First-principles data

amorphous SiO2 with 4.1 OH per nm², etch step (*O)2Si(OH)2 + HF(g) → (*O)SiF(OH)2 + *OH (HF breaking the Si-O back bond; once the site has reacted with 1 H2O), at the Si that starts bonded to O at 1.61, O at 1.63, O at 1.63 and O at 1.63 Å, whose 1.63 Å bond breaks, 1.45 nm² cell by transition-state theory on HSE06-D3(BJ)//r²SCAN+rVV10 (remark: r2SCAN+rVV10 missed its lab check on barriers; one patch of a glass that a learned potential made; one site of one small amorphous model; the surface is metastable, as it has a lower form) => decadic logarithm of the barrier-crossing frequency per vacant site in s⁻¹ from the gas at 1 Torr and 25 °C -11.5, decadic logarithm of the barrier-crossing frequency per vacant site in s⁻¹ from the gas at 1 Torr and 250 °C -5.7, decadic logarithm of the barrier-crossing frequency per vacant site in s⁻¹ from the gas at 1 Torr and 600 °C -2.6, log10 of the rate constant in s⁻¹ for passage from the adsorbed state through the TS at 25 °C -10.3, log10 of the rate constant in s⁻¹ for passage from the adsorbed state through the TS at 250 °C -0.8, log10 of the rate constant in s⁻¹ for passage from the adsorbed state through the TS at 600 °C 4.2
otherwise H-terminated Ge(110), reaction H2S(g) → SH* + H* (dissociative adsorption) at two bonded surface atoms (bare Ge and bare Ge), 1.36 nm² supercell by transition-state theory on r²SCAN+rVV10 (remark: this method missed its lab check on barriers) => log10 of the number of barrier crossings per second per free site from the gas at 1 Torr, 300 °C 4.7, log10 of the number of barrier crossings per second per free site from the gas at 1 Torr, 400 °C 4.3, log10 of the number of barrier crossings per second per free site from the gas at 1 Torr, 500 °C 4.0, common logarithm of the rate constant in s⁻¹ for the adsorbed reactant to cross the barrier at 300 °C 9.7, common logarithm of the rate constant in s⁻¹ for the adsorbed reactant to cross the barrier at 400 °C 10.1, common logarithm of the rate constant in s⁻¹ for the adsorbed reactant to cross the barrier at 500 °C 10.4
(2×1)-reconstructed Si0.5Ge0.5(100) surface with each dimer atom terminated by one hydrogen atom, etch step (*Ge)(*GeH)(*Si)SiF + HF(g) → (*GeH)(*Si)SiF2 + *GeH (HF breaking the Si-Ge back bond), scission of the 2.39 Å bond at the Si center initially coordinated by one F (1.61 Å), one Si (2.36 Å) and two Ge (2.39, 2.46 Å), 1.22 nm² cell by transition-state theory on RPBE//r²SCAN+rVV10 (remark: r2SCAN+rVV10 missed its lab check on barriers; one random arrangement of the alloy) => decadic logarithm of the barrier-crossing frequency per vacant site in s⁻¹ from the gas at 1 Torr and 25 °C -19.9, decadic logarithm of the barrier-crossing frequency per vacant site in s⁻¹ from the gas at 1 Torr and 250 °C -10.1, decadic logarithm of the barrier-crossing frequency per vacant site in s⁻¹ from the gas at 1 Torr and 600 °C -4.8
hydrogen-passivated Si(100)-2×1 surface with one hydrogen atom on each dimer atom, etch step (*Si)2(*SiH)CF + HF(g) → (*Si)2CHF + *SiHF (HF breaking the C-Si dimer bond; C in place of the reacting Si atom), cell area 1.18 nm² by transition-state theory on HSE06-D3(BJ)//r²SCAN+rVV10 with a ωB97M-V cluster correction (remark: r2SCAN+rVV10 missed its lab check on barriers) => decadic logarithm of the barrier-crossing frequency per vacant site in s⁻¹ from the gas at 1 Torr and 25 °C -23.8, decadic logarithm of the barrier-crossing frequency per vacant site in s⁻¹ from the gas at 1 Torr and 250 °C -12.1, decadic logarithm of the barrier-crossing frequency per vacant site in s⁻¹ from the gas at 1 Torr and 600 °C -5.8, log10 of the rate constant in s⁻¹ for passage from the adsorbed state through the TS at 25 °C -18.3, log10 of the rate constant in s⁻¹ for passage from the adsorbed state through the TS at 250 °C -5.0
otherwise clean (11-20)-oriented GaN surface, reaction H2(g) + CH3* → H* + CH4(g) (exchange with a surface group; the molecule's H atom bonds to the surface group's C atom, and the rest of the molecule stays on the surface) at a surface Ga atom, co-adsorbed H on an adjacent N, slab supercell with 1.14 nm² surface area per side by transition-state theory on ωB97M-V//r²SCAN+rVV10 (remark: not checked against measurements) => log10 of the number of barrier crossings per second per free site from the gas at 1 Torr, 700 °C -3.8, log10 of the number of barrier crossings per second per free site from the gas at 1 Torr, 900 °C -2.6, log10 of the number of barrier crossings per second per free site from the gas at 1 Torr, 1100 °C -1.7